Calculated properties

- Sb2SeTe2 [R3m], sheet, 1 layer: HSE03 (remark: doubtful) ionisation energy 5.62 eV